## Mg5Pd (Pmma)
r2SCAN results
average Bader charge of Mg: 0.85 e
average Bader charge of Pd: -4.25 e

## Hf4CN (Imma)
r2SCAN results
average Bader charge of Hf: 1.10 e
average Bader charge of C: -2.37 e
average Bader charge of N: -2.03 e

## FrNb(AsO4)2 (C2/m)
r2SCAN results
average Bader charge of Fr: 0.94 e
average Bader charge of Nb: 2.99 e
average Bader charge of As: 2.86 e
average Bader charge of O: -1.21 e

## ErH3 (Fm-3m)
r2SCAN results
average Bader charge of Er: 1.87 e
average Bader charge of H: -0.62 e

## ScTeI (Pmmn)
r2SCAN+rVV10 results
average Bader charge of Sc: 1.73 e
average Bader charge of Te: -1.11 e
average Bader charge of I: -0.62 e

## Zr5Al3 (I4/mcm)
r2SCAN results
average Bader charge of Zr: 0.83 e
average Bader charge of Al: -1.39 e

## NiRhZnIn (Pmmm)
r2SCAN results
average Bader charge of Ni: -0.23 e
average Bader charge of Rh: -0.67 e
average Bader charge of Zn: 0.34 e
average Bader charge of In: 0.56 e

## LaIrAl4 (Pmma)
r2SCAN results
average Bader charge of La: 1.29 e
average Bader charge of Ir: -5.16 e
average Bader charge of Al: 0.97 e

## Au5In (C2/m)
r2SCAN results
average Bader charge of Au: -0.19 e
average Bader charge of In: 0.96 e

## CoCr2O4 spinel
r2SCAN+U results
average Bader charge of Co: 1.37 e
average Bader charge of Cr: 1.85 e
average Bader charge of O: -1.27 e

## Cs3TlNp3Se8 (R-3m)
r2SCAN+rVV10 results
average Bader charge of Cs: 0.80 e
average Bader charge of Tl: 0.63 e
average Bader charge of Np: 1.87 e
average Bader charge of Se: -1.08 e

## Mg8Pd2Ag (C2/m)
r2SCAN results
average Bader charge of Mg: 1.40 e
average Bader charge of Pd: -4.01 e
average Bader charge of Ag: -3.16 e

## C15H11Br2CuN2O (P-1)
r2SCAN+rVV10 results
average Bader charge of N: -1.31 e
average Bader charge of H: 0.07 e
average Bader charge of Cu: 0.67 e
average Bader charge of C: 0.20 e
average Bader charge of O: -1.21 e
average Bader charge of Br: -0.31 e

## B8O (P21/m)
r2SCAN results
average Bader charge of B: 0.21 e
average Bader charge of O: -1.67 e

## CoTi3V2(PO4)6 (P1)
r2SCAN+U results
average Bader charge of Co: 1.53 e
average Bader charge of Ti: 2.47 e
average Bader charge of V: 1.66 e
average Bader charge of P: 3.90 e
average Bader charge of O: -1.49 e

## AgZrSi2O7 (C2)
r2SCAN results
average Bader charge of Ag: 1.09 e
average Bader charge of Zr: 2.77 e
average Bader charge of Si: 3.33 e
average Bader charge of O: -1.50 e

## C8H9BF5NS (P-1)
r2SCAN+rVV10 results
average Bader charge of C: 0.45 e
average Bader charge of H: -0.05 e
average Bader charge of B: 1.92 e
average Bader charge of N: -1.27 e
average Bader charge of S: -0.41 e
average Bader charge of F: -0.67 e

## Li3PaTe4 (P2/c)
r2SCAN+rVV10 results
average Bader charge of Li: 0.90 e
average Bader charge of Pa: 1.91 e
average Bader charge of Te: -1.15 e

## SrBi2B4O10 (P-1)
r2SCAN results
average Bader charge of Sr: 1.68 e
average Bader charge of Bi: 2.00 e
average Bader charge of B: 2.42 e
average Bader charge of O: -1.53 e

## Ba3GaSe4Cl (Pnma)
r2SCAN+rVV10 results
average Bader charge of Ba: 1.50 e
average Bader charge of Ga: 1.05 e
average Bader charge of Se: -1.17 e
average Bader charge of Cl: -0.85 e

## EuCm3(PO4)4 (Cm)
r2SCAN results
average Bader charge of Eu: 2.20 e
average QTAIM charge on Cm: 2.27 e
average Bader charge of P: 3.88 e
average Bader charge of O: -1.53 e

## SbBrF8 (Pcca)
r2SCAN+rVV10 results
average Bader charge of Sb: 3.40 e
average Bader charge of Br: 1.69 e
average Bader charge of F: -0.64 e

## Nb2Se3S (P-6m2)
r2SCAN+rVV10 results
average Bader charge of Nb: 1.58 e
average Bader charge of Se: -0.75 e
average Bader charge of S: -0.90 e

## Nb7S8 (P3m1)
r2SCAN results
average Bader charge of Nb: 1.35 e
average Bader charge of S: -1.18 e